crystal; space group; system; functional; Seebeck coefficient at 900 K and a carrier concentration of 1e+18 cm⁻³ [μV/K]; Seebeck coefficient at 900 K and a carrier concentration of 1e+19 cm⁻³ [μV/K]; Seebeck coefficient at 900 K and a carrier concentration of 1e+20 cm⁻³ [μV/K]; Seebeck coefficient at 900 K and a carrier concentration of 1e+21 cm⁻³ [μV/K]
Sr₃Cu₂Sc₂O₅S₂; I4/mmm; holes; HSE06 + spin-orbit coupling; 717; 519; 320; 128